{"compound": "Ge2ZrTiO6", "space_group": "R3m", "system": "substitutional aluminum on the germanium site (site 2 of 2), on 1 of 6 sublattice sites", "method": "OFR2", "ΔE_sub [eV]": -0.88}
{"compound": "(100)-oriented Sr2CoPtO6 surface", "space_group": "I4/m", "system": "thickness t = 7.9 Å", "method": "HSE06", "maximum local spin moment [Bohr magnetons]": 2.522}
{"compound": "BaRh2In5", "space_group": "Immm", "method": "PET-OMAD-S (machine-learned potential)", "shear modulus (VRH average) [GPa]": 25.39, "VRH Young's modulus [GPa]": 66.79, "VRH Poisson's ratio": 0.315, "longitudinal acoustic velocity (polycrystalline average) [km/s]": 3.409, "v_t (polycrystal) [km/s]": 1.772, "elastic Debye temperature θ_D [K]": 206.0}
{"compound": "YHfCu4", "space_group": "P4/mmm", "system": "substitutional silver on the copper site (10-fold site), 6.25% Ag-doped", "method": "r2SCAN", "electronic density of states near the Fermi level (within about 0.4 eV) [states/eV per atom]": 0.355}
{"compound": "Hf2Ta5MoC6", "space_group": "P1", "system": "neutral hafnium vacancy (site 1 of 2), 28-atom supercell, referenced to the pure elements", "method": "MS-B86bl", "remark": "doubtful: it includes the strain energy of another functional's geometry", "defect formation energy [eV]": 4.71}
{"compound": "BaSrBiAt", "space_group": "R3m", "method": "HSE06", "calculated widest gap in the density of states around E_F [eV]": 1.417, "calculated energy gap between occupied and unoccupied states [eV]": 1.417}
{"compound": "(110)-oriented Fe4PtNi surface", "space_group": "Pmmm", "system": "thickness t = 6.2 Å", "method": "HSE06", "electronic density of states near the Fermi level (within about 0.2 eV) [states/eV per atom]": 0.305, "spin polarization ratio near the Fermi energy [%]": -9.09, "maximum local spin moment [Bohr magnetons]": 3.364}
{"compound": "BaPd2Au", "space_group": "R-3m", "system": "(11-20) surface, 9.2 Å film", "method": "r2SCAN", "nearest-neighbor distance averaged over all atoms [Å]": 2.766, "slab thickness d between the centres of the outermost atoms [Å]": 7.036, "shortest interatomic distance [Å]": 2.690}
{"compound": "HfFeRhIn", "space_group": "F-43m", "system": "neutral hafnium antisite on the iron site, supercell of 32 atoms", "method": "PBEsol+DMFT", "maximum PM-phase persistent d-shell moment [Bohr magnetons]": 0.819, "largest instantaneous d-shell magnetic moment [Bohr magnetons]": 1.839}
{"compound": "Hf2ZrAlN", "space_group": "Cmc21", "method": "MS-PBEl", "electronic density of states near the Fermi level (within about 0.4 eV) [states/eV per atom]": 0.516, "excess enthalpy over a mechanical mixture of Cmcm Hf3AlN and Cmcm Zr3AlN [meV atom⁻¹]": 0.031}
{"compound": "Ba2Ag2SeTeF2", "space_group": "P4mm", "method": "HSE12", "calculated E_gap [eV]": 2.52}
{"compound": "Cu2Zn3", "space_group": "Fdd2", "method": "PBEsol", "remark": "without LO-TO splitting", "highest optical phonon frequency at Γ [cm-1]": 246}
{"compound": "YScAl2N4", "space_group": "R3m", "system": "substitutional lead on the yttrium site, on 1 of 4 sublattice sites", "method": "r2SCAN", "a-axis length [Å]": 3.098, "c [Å]": 30.74, "avg. dopant–NN distance (6 neighbors) [Å]": 2.415, "relative change in mean atomic volume [%]": 0.398}
{"compound": "AgHgS", "space_group": "C2/m", "method": "r2SCAN", "shear modulus (VRH average) [GPa]": 6.01, "VRH Young's modulus [GPa]": 16.80, "VRH Poisson's ratio": 0.398, "longitudinal acoustic velocity (polycrystalline average) [km/s]": 2.131, "v_t (polycrystal) [km/s]": 0.879, "elastic Debye temperature θ_D [K]": 102.3}
{"compound": "(010)-oriented Hf3Pd2NiGaAl2 surface", "space_group": "Amm2", "system": "thickness t = 18.2 Å", "method": "HISS", "calculated E_gap [eV]": 0.00}
{"compound": "(001)-oriented Ca4Ir surface", "space_group": "I41/amd", "system": "thickness t = 4.0 Å", "method": "vdW-DF", "remark": "doubtful", "vacuum work function [eV]": 1.60}
{"compound": "(001)-oriented MgIn2 surface", "space_group": "C2/c", "system": "thickness t = 13.7 Å", "method": "r2SCAN", "E_surf [J m-2]": 0.61}
{"compound": "(110)-oriented BeGeSb2 surface", "space_group": "I-42d", "system": "thickness t = 4.1 Å", "method": "HISS", "ionization potential [eV]": 5.52}
{"compound": "Zr2TiVC4", "space_group": "R3m", "system": "(11-20) surface, 4.7 Å film", "method": "PBEsol", "E_surf [J m-2]": 3.42}
{"compound": "CsRbK4O2Cl2", "space_group": "P4/m", "method": "r²SCAN-L", "E_form [eV/atom]": -1.49}
{"compound": "Ba2Mg6Ge3", "space_group": "P-62m", "method": "SevenNet-l3i5 (machine-learned potential)", "E_form [eV/atom]": -0.34}
{"compound": "In2Ga3P4As", "space_group": "Imm2", "method": "LDA", "calculated widest gap in the density of states around E_F [eV]": 0.593, "calculated energy gap between occupied and unoccupied states [eV]": 0.593}
{"compound": "InAl7PAs7", "space_group": "Cm", "system": "neutral As vacancy (site 4 of 5), 32-atom cell", "method": "PBEsol", "remark": "doubtful: the moment doesn't fit the electron count, so bands are partly filled on this k-mesh", "net μ_spin per cell [Bohr magnetons]": 0.867, "maximum local spin moment [Bohr magnetons]": 0.078}
{"compound": "TaNb4Fe", "space_group": "C2/m", "method": "PBEsol", "electronic density of states near the Fermi level (within about 0.4 eV) [states/eV per atom]": 0.866, "spin polarization ratio near the Fermi energy [%]": 1.26, "shear modulus (VRH average) [GPa]": 59.81, "VRH Young's modulus [GPa]": 163.1, "highest zone-center phonon frequency of the computed cell [cm-1]": 254.1, "maximum local spin moment [Bohr magnetons]": 0.464}
{"compound": "ordered In0.375Ga0.625N", "space_group": "Pm", "system": "neutral gallium vacancy (site 4 of 5), supercell of 32 atoms", "method": "vdW-DF2", "remark": "doubtful: the moment doesn't fit the electron count, so bands are partly filled on this k-mesh", "net μ_spin per cell [Bohr magnetons]": 2.76, "maximum local spin moment [Bohr magnetons]": 0.472}
{"compound": "AgNbSeS2", "space_group": "Cmc21", "method": "HSE06", "remark": "doubtful", "calculated E_gap [eV]": 0.32}
{"compound": "aluminum monotelluride", "space_group": "C2/m", "method": "r²SCAN+D3(BJ)", "V/N [Å3/atom]": 31.5}
{"compound": "(100)-oriented ZrAu3 surface", "space_group": "Pmmn", "system": "thickness t = 12.0 Å", "method": "HSE06", "calculated E_gap [eV]": 0.00}
{"compound": "Ti2CrCN2", "space_group": "Immm", "method": "MVS", "electronic density of states near the Fermi level (within about 0.4 eV) [states/eV per atom]": 0.254, "spin polarization ratio near the Fermi energy [%]": -9.95, "maximum local spin moment [Bohr magnetons]": 2.585}
{"compound": "(100)-oriented HfPt8 surface", "space_group": "I4/mmm", "system": "thickness t = 8.4 Å", "method": "r2SCAN", "nearest-neighbor distance averaged over all atoms [Å]": 2.730, "slab thickness d between the centres of the outermost atoms [Å]": 7.013, "shortest interatomic distance [Å]": 2.716}
{"compound": "cotunnite-type manganese difluoride", "method": "r2SCAN", "remark": "not the ground state", "maximum local spin moment [Bohr magnetons]": 4.477, "experiment": "MnF2 (rutile, P42/mnm): ordered moment 5 μB (for Mn)"}
{"compound": "InSeS", "space_group": "P21/c", "system": "neutral hydrogen at an interstitial site, supercell of 24 atoms", "method": "PBEsol", "calculated widest gap in the density of states around E_F [eV]": 0.471, "calculated energy gap between occupied and unoccupied states [eV]": 0.000}